Calculations on the (100) face of orthorhombic TiVSi2 [Immm] (film 5.1 angstroms in thickness) with DFT (PBEsol) yield a work function of 4.16 eV.
With r²SCAN+SOC, we obtain for the (11-20) face of trigonal PbSiGe2 [P3m1] (film 10.6 angstroms in thickness) a work function of 4.33 eV.
Calculations on the (100) face of B27 TiSi (film 9.8 angstroms in thickness) with r²SCAN+rVV10 yield a work function of 2.99 eV.
Calculations on the (100) face of tetragonal Na2Au [I4/mcm] (film 11.1 angstroms in thickness) with r²SCAN+SOC yield a work function of 2.48 eV.
With DFT (PBEsol), we obtain for the (100) face of tetragonal TiVO4 [I-4m2] (film 7.5 angstroms in thickness) a work function of 4.66 eV.
With DFT (PBE), we obtain for a two-dimensional (2D) nanosheet of ZrTiSe2Te2 (remark: doubtful) a work function of 4.93 eV.
Measurements on Te (P3121) find a work function of 4.72 eV. Calculations on the (10-11) surface of trigonal Te [P3121] (18.9 Å film) with DFT (PBE) (remark: doubtful: the cells may differ in a second way, such as a distortion that only some of them made, so their differences needn't come from the stated change) yield a work function of 4.71 eV.
With DFT (PBEsol), we obtain for a slab model of the (111) surface of LuGa3 (around 10 angstroms thick, outermost gallium swapped out for indium) a work function of 3.97 eV.